First-principles data

InGaZnO4 in a low-density amorphous state at 5.24 g/cm³, O atom (neighbours Ga at 1.85 Å (which has 4 O), In at 2.07 Å (5 O), Zn at 2.07 Å (5 O)), melt-quench model no. 2, without defects by LAK ΔSCF on r²SCAN geometries (remark: not checked against measurements; a learned potential made the glass) => core-level O 1s binding-energy shift (relative to its element's mean in the defect-free film) -0.30 eV